HSE06 on r²SCAN geometries predicts that an O atom (bonded to 1 In, 1 Ga and 1 Zn; 3.59 Å from the defect) at interstitial H (charge -1; as a hydroxyl; nearest metals Ga at 2.4 Å, Ga at 2.5 Å, Ga at 2.5 Å, Ga at 2.7 Å and In at 3.3 Å) in non-crystalline In–Ga–Zn oxide with [In]:[Ga]:[Zn] = 1:3:2 (remark: such values missed their lab check; a learned potential made the glass; it may ionize in a larger cell; metals trap two of the electrons, and in HSE06 such forms are almost never as stable as charge +1) has a quadrupole coupling C_Q of ¹⁷O of -4.58 MHz.
rev-vdW-DF2//r²SCAN+rVV10 predicts that SiCl₄/α-Al₂O₃(0001), hydroxylated (terminal OH: 5.1 nm⁻², bridging OH: 5.1 nm⁻²) (undissociated, 0.73 molecules/nm²) (remark: not checked against measurements; at best metastable, as a reacted form is lower in r2SCAN+rVV10) has an adsorption energy (negative if bound) of -0.27 eV.
r2SCAN gives interstitially incorporated Ir in amorphous Ni₅₅W₄₅ (relaxed from the largest voids, site-averaged) (remark: a learned potential made the glass) a Bader charge of Ir (at rest) of -0.94 e, a Bader volume of Ir (at rest) of 17.6 Å³, a magnetic moment of Ir (at rest) of 0.0 μB and a distance from Ir to its nearest atom (at rest) of 2.49 Å.
LDA predicts that perovskite SrTiO3 with 1 Hf for Ti in 4 formula units ((111) film clamped to the lattice of SrRuO3, space group P1, pseudocubic axes a ≤ b ≤ c, single domain at 0 K and fixed strain) (remark: the same calculation in r2SCAN+rVV10 missed its lab check; functionals disagree over twofold along one direction; for one orientation of the dopants; the cell is polar, so this may be a frozen ferroelectric's response; omits the quantum motion that keeps real SrTiO3 non-polar) has a mean static permittivity of 185, a static permittivity normal to the film of 213, a static permittivity along a of 286, a static permittivity along b of 200 and a static permittivity along c of 69.8.